Simulation summary

DFT-PBEsol gives Al₃GaN₄ (P4̄3m) a lattice constant a of 4.407 Å, a density of 4.011 g/cm³ and a mean distance to the nearest neighbour of 1.902 Å.
DFT-PBEsol gives TaMnNiRh (I-4m2) (-0.75% uniaxial strain along [001]) a lattice constant a of 3.745 Å, a lattice constant c of 7.494 Å, a density of 12.56 g/cm³, a mean distance to the nearest neighbour of 2.648 Å, a shortest distance from Rh to its first shell of neighbours of 2.648 Å and a longest distance from Rh to its first shell of neighbours of 2.649 Å.